Calculated properties

Crystal & Symmetry & Theory & Calculated energy band gap [eV] \\
\hline
NaCeP2S6 & P-1 & r²SCAN & 1.00 \\
La2YPt4Ge3 & P-4m2 & r²SCAN & 0.00 \\
η-carbide Nb4Ni2C & - & r²SCAN & 0.00 \\
HfFeRhAl & F-43m & r²SCAN & 0.28 \\
Rb2UTe3O12 & R-3m & r²SCAN & 0.00 \\
AgPtO2 & C2/m & HSE06 & 1.17 \\
GdCu4In & F-43m & r²SCAN & 0.00 \\
RaHg2F8 & I422 & HSE06 & 2.34 \\